DFT results

* wurtzite AlN, Zr–vacancy complex (Zr_{Al}–V_{N}), charge +1, spin 1/2, about Cs symmetry, nucleus: Al with 4 N at 1.88 to 1.96 Å, 4.75 Å from the atom with the most spin: DD-PBE0 on HSE06 geometries (remark: the isotropic part lacks core polarization) isotropic ²⁷Al hyperfine coupling a 7.35 MHz, axial ²⁷Al hyperfine coupling b (A∥ = a + 2b) 0.95 MHz